First-principles data

DFT-r2SCAN gives Ba4Sc2Nb10O17F2 (space group I4/mmm) a G-modulus of 86 GPa and a Young's modulus E of 219 GPa. DFT-r2SCAN gives SmAu4Si2(041) (space group Cmmm) an E_vac − E_F of 4.39 eV. HSE06+D3 predicts that BiInF8 (space group C2) has a magnetic moment of 0.00 μB/atom. DFT-r2SCAN gives BiScSiO5(101) (space group P2_1/c) a valence band maximum below the vacuum level of 6.63 eV. DD-r²SCANH with spin-orbit coupling gives LuCuSe2 (space group P3m1) a calculated band-gap energy of 2.06 eV. the study of doping limits (r²SCAN+rVV10, against HSE06's band edges) predicts that ordered RbIn0.5Ga0.5Te2 (space group I-42m) has an n-type doping limit below the conduction band minimum of -0.24 eV. DFT-r2SCAN gives HfNb3Re2B4(102) (space group Amm2) a surface energy of 3.46 J m⁻². DFT-r2SCAN predicts that Sr4Ti3GeO12 (space group R-3m) has a ρ of 5.40 g/cm3, a decomposition energy ΔE_d (compound minus competing phases) of 4 meV per atom and a cohesive energy E_c of 6.18 eV atom⁻¹.